Calculated properties

According to r2SCAN+rVV10, Sr-alloyed rock-salt CaO containing 8 Sr in place of Ca per 16 formula units (P1, one SQS, σij = 0) (remark: not checked against measurements) has a mean bond length of Sr of 2.518 Å, a shortest bond of Sr of 2.463 Å, an effective coordination number of Sr of 6, a largest displacement of Sr from its ideal site of 0.04 Å, a mean bond length of Ca of 2.447 Å and a shortest bond of Ca of 2.385 Å. According to r2SCAN+rVV10, perovskite SrTiO3 with 1 Nd for Sr and 1 Al for Ti in 8 formula units (one quasi-random cell, stress-free, space group P1) (remark: not checked against measurements) has a mean bond length of Sr of 2.717 Å, a shortest bond of Sr of 2.536 Å, an effective coordination number of Sr of 11.2, a largest displacement of Sr from its ideal site of 0.07 Å, a mean bond length of Nd of 2.619 Å and a shortest bond of Nd of 2.512 Å. At the r2SCAN+rVV10 level, a (110)-stacked superlattice of perovskite-structured SrTiO3 and CaTiO3 (3 and 1 cation planes in turn, stress-free, space group Pnc2) (remark: not checked against measurements) shows a mean bond length of Sr of 2.702 Å, a shortest bond of Sr of 2.503 Å, an effective coordination number of Sr of 10.8, a largest displacement of Sr from its ideal site of 0.13 Å, a mean bond length of Ca of 2.547 Å and a shortest bond of Ca of 2.385 Å. According to r2SCAN+rVV10, Ruddlesden-Popper Sr4Ti3O10 in which La occupies 2 of the Sr sites and Sc occupies 2 of the Ti sites in each 2-formula-unit cell (most favorable arrangement found, P1 symmetry, no external stress) (remark: not checked against measurements; the Ruddlesden-Popper cell can't hold tilts that may lower it) has a mean bond length of Sr of 2.678 Å, a shortest bond of Sr of 2.424 Å, an effective coordination number of Sr of 8.7, a largest displacement of Sr from its ideal site of 0.12 Å, a mean bond length of La of 2.609 Å and a shortest bond of La of 2.415 Å. At the r2SCAN+rVV10 level, perovskite SrTiO3 with 4 Pb for Sr in 8 formula units (one quasi-random cell, stress-free, space group P42mc) (remark: not checked against measurements) shows a mean bond length of Sr of 2.738 Å, a shortest bond of Sr of 2.640 Å, an effective coordination number of Sr of 11.4, a largest displacement of Sr from its ideal site of 0.18 Å, a mean bond length of Pb of 2.686 Å and a shortest bond of Pb of 2.511 Å. According to r2SCAN+rVV10, polar orthorhombic (Pca21) Hf0.5Zr0.5O2 with Sr on 3.12% of the cation sites and compensating vacancies on 1.56% of the O sites ((001) film at -2% biaxial strain, one quasi-random Zr16Hf15SrO63 cell) has a mean bond length of Sr of 2.425 Å. At the r2SCAN+rVV10 level, Nd/Al co-doped SrTiO3 perovskite (4 Nd replacing Sr and 4 Al replacing Ti per 8 f.u.) (one SQS, stress-free, space group Cc) (remark: not checked against measurements) shows a mean bond length of Sr of 2.680 Å, a shortest bond of Sr of 2.512 Å, an effective coordination number of Sr of 10.7, a largest displacement of Sr from its ideal site of 0.10 Å, a mean bond length of Nd of 2.587 Å and a shortest bond of Nd of 2.435 Å.